Calculations on In3GaAl3P7 (space group R3m) with PET-OMAD-S+D3(BJ) (machine-learned potential) yield a lowest q = 0 optical phonon frequency ν<sub>opt</sub> (minus sign if imaginary) of 32.24 cm^-1.
With SevenNet-0 (machine-learned potential), we obtain for ZrTi2NbN4 (space group R3m) a lowest q = 0 optical phonon frequency ν<sub>opt</sub> (minus sign if imaginary) of 105.2 cm^-1.
Calculations on Cs<sub>2</sub>Ag<sub>2</sub>HfSe<sub>4</sub> (space group C222) with PET-OMat-S (machine-learned potential) yield a lowest q = 0 optical phonon frequency ν<sub>opt</sub> (minus sign if imaginary) of 24.97 cm^-1.
Calculations on Lu<sub>2</sub>Cu<sub>2</sub>SrPbS<sub>6</sub> (space group Amm2) with MACE-MPA-0 (machine-learned potential) yield a lowest q = 0 optical phonon frequency ν<sub>opt</sub> (minus sign if imaginary) of 14.15 cm^-1.
Calculations on Ba<sub>2</sub>Ca<sub>4</sub>TiO<sub>8</sub> (space group I4/mmm) with MACE-MPA-0 (machine-learned potential) yield a lowest q = 0 optical phonon frequency ν<sub>opt</sub> (minus sign if imaginary) of -169.3 cm^-1.
With optPBE-vdW, we obtain for SrZnBiH (space group P3m1) a lowest q = 0 optical phonon frequency ν<sub>opt</sub> (minus sign if imaginary) of 89.60 cm^-1.
Calculations on Ca<sub>3</sub>AlN<sub>3</sub> (space group Cmcm) with SevenNet-l3i5 (machine-learned potential) yield a lowest q = 0 optical phonon frequency ν<sub>opt</sub> (minus sign if imaginary) of 69.81 cm^-1.
With GGA-PBEsol, we obtain for Na<sub>3</sub>LiGa<sub>4</sub>C<sub>4</sub> (space group P-6m2) a lowest q = 0 optical phonon frequency ν<sub>opt</sub> (minus sign if imaginary) of -120.8 cm^-1.
Calculations on Sc<sub>4</sub>PtCo<sub>2</sub>Ga (space group R-3m) with GGA-PBEsol yield a lowest q = 0 optical phonon frequency ν<sub>opt</sub> (minus sign if imaginary) of 84.61 cm^-1.
Calculations on Na2H11PO8 (space group Pmn21) (+1.5% uniaxial strain along [100]) with PET-OMat-S+D3(BJ) (machine-learned potential) yield a lowest q = 0 optical phonon frequency ν<sub>opt</sub> (minus sign if imaginary) of 69.74 cm^-1.
Calculations on Ti<sub>2</sub>Ge<sub>3</sub> (space group C2/m) with PET-OMat-S (machine-learned potential) yield a lowest q = 0 optical phonon frequency ν<sub>opt</sub> (minus sign if imaginary) of 87.12 cm^-1.
Calculations on V<sub>2</sub>Al (space group I4/mmm) with SOGGA yield a lowest q = 0 optical phonon frequency ν<sub>opt</sub> (minus sign if imaginary) of 275.9 cm^-1.